Task: estimate the GGA-PBE result for YCu₃O₄ (Pm3̄n).
Answer: density 6.33 g/cm³, energy above competing phases 64 meV/atom, cohesive energy 4.82 eV/atom and states at Fermi level 0.46 per eV per atom

Task: estimate the r2SCAN+rVV10 result for Sr₅Bi₂Te₂S₆ (P3̄m1).
Answer: volume 29 Å³/atom